Simulation summary

Formula; Symmetry; Theory; ΔE_f [eV/atom]
TaMn3C; Pm-3m; r2SCAN; 0.02